When dissolved Fe in Hf (P63/mmc) is calculated with PBEsol on r2SCAN geometries (remark: the same calculation in r2SCAN missed its lab check), the equilibrium activation energy of diffusion as an interstitial, from its most stable site is 0.49 eV.

We ran RPBE on r2SCAN geometries on solute Ir atoms in tungsten carbide W$_2$C (P$\bar{3}$1m) (Δμ$_i$ ≤ 0 and vacancy E$_f$ ≥ 0 as the only bounds on the rich limits, no limits from other compounds) (remark: not checked against measurements) and found that its equilibrium activation energy of diffusion as an interstitial, from its most stable site (W-rich) is 4.99 eV and its equilibrium activation energy of diffusion as an interstitial, from its most stable site (C-rich) is 5.04 eV.

When dissolved Pd in NbN (P-6m2) (rich limits set by the pure elements or spontaneous vacancies, ignoring other compounds) is calculated with RPBE on r2SCAN geometries (remark: not checked against measurements), the equilibrium activation energy of diffusion as an interstitial, from its most stable site (Nb-rich) is 8.74 eV and the equilibrium activation energy of diffusion as an interstitial, from its most stable site (N-rich) is 10.65 eV.

When dissolved Cd in NiSi (Pnma) (rich limits set by the pure elements or spontaneous vacancies, ignoring other compounds) is calculated with optB86b-vdW on r2SCAN geometries (remark: not checked against measurements), the equilibrium activation energy of diffusion as an interstitial, from its most stable site (Ni-rich) is 5.02 eV and the equilibrium activation energy of diffusion as an interstitial, from its most stable site (Si-rich) is 4.04 eV.

We ran PBEsol on r2SCAN geometries on dissolved Ge in RuSi (Pm-3m) (rich limits set by the pure elements or spontaneous vacancies, ignoring other compounds) (remark: not checked against measurements) and found that its equilibrium activation energy of diffusion as an interstitial, from its most stable site (Ru-rich) is 8.10 eV and its equilibrium activation energy of diffusion as an interstitial, from its most stable site (Si-rich) is 7.18 eV.

We ran RPBE on r2SCAN geometries on solute Cr atoms in tantalum carbide TaC (Fm$\bar{3}$m) (Δμ$_i$ ≤ 0 and vacancy E$_f$ ≥ 0 as the only bounds on the rich limits, no limits from other compounds) (remark: not checked against measurements) and found that its equilibrium activation energy of diffusion as an interstitial, from its most stable site (Ta-rich) is 7.45 eV and its equilibrium activation energy of diffusion as an interstitial, from its most stable site (C-rich) is 7.87 eV.

When solute Ge atoms in hafnium carbide HfC (Fm$\bar{3}$m) (Δμ$_i$ ≤ 0 and vacancy E$_f$ ≥ 0 as the only bounds on the rich limits, no limits from other compounds) is calculated with RPBE on r2SCAN geometries (remark: not checked against measurements), the equilibrium activation energy of diffusion as an interstitial, from its most stable site (Hf-rich) is 7.23 eV and the equilibrium activation energy of diffusion as an interstitial, from its most stable site (C-rich) is 6.11 eV.

We ran optB86b-vdW on r2SCAN geometries on solute Os atoms in nickel silicide NiSi$_2$ (Fm$\bar{3}$m) (Δμ$_i$ ≤ 0 and vacancy E$_f$ ≥ 0 as the only bounds on the rich limits, no limits from other compounds) (remark: not checked against measurements) and found that its equilibrium activation energy of diffusion as an interstitial, from its most stable site (Ni-rich) is 4.72 eV and its equilibrium activation energy of diffusion as an interstitial, from its most stable site (Si-rich) is 5.70 eV.